Formula; Case; Functional; Remark; Result
interstitial N at the Σ3 (111)[1-10] symmetric tilt grain boundary in CsCl-type RuAl; most stable interstitial site, one solute atom per 0.62 nm²; DFT (r2SCAN); not checked against measurements; E_seg relative to a bulk RuAl interstitial site (negative = bound) 0.24 eV
bare Mo(110) surface relative to amorphous HfO2 with 6.7 OH nm⁻²; "initial uptake of MoCl5 after the inhibitor butanal (100 Pa; a full layer wherever it stays), precursor partial pressure 10 Pa"; transition-state theory on rev-vdW-DF2//r2SCAN+rVV10 (no better than guessing on published processes); "this method missed its lab check on sticking probabilities; first steps on ideal surfaces, not a film's selectivity; one patch of a glass that a learned potential made; this approach missed its lab check on selectivity; uptake on HfO2 is rough; uptake on Mo(110) is rough"; log10 of the uptake rate ratio of Mo(110) to HfO2 at 250 °C -6.5
gas-phase dissociation GaCl2(StBu)⁺ → GaCl(StBu)⁺ + Cl; -; ωB97M-V//ωB97X-D3(BJ); not checked against measurements; dissociation energy (T = 0 K) 2.15 eV
alpha-quartz silicon(IV) oxide; interstitial Si, charge +3, spin 1/2, about C1 symmetry, nucleus: O with 3 Si at 1.71 to 1.77 Å, 1.77 Å from the atom with the most spin; r2SCAN on HSE06 geometries; this charge is never the stable one; "quadrupolar coupling constant χ of oxygen-17 5.70 MHz; spin-up minus spin-down electron count in the atom's Voronoi cell 0.066 electrons"